According to r²SCAN+rVV10, Na2TlOsBr8 (P2/m, monoclinic) has an electric field gradient (EFG) V_zz at sodium nuclei of 0.53 ×10²¹ V/m², a (V_xx − V_yy)/V_zz at the Na site of 0.37, a magnitude of the Na quadrupole coupling constant of 1.32 MHz, a position of the highest-frequency peak in the sodium NQR spectrum of 0.677 MHz, an electric field gradient (EFG) V_zz at thallium nuclei of 20.8 ×10²¹ V/m² and a (V_xx − V_yy)/V_zz at the Tl site of 0.54.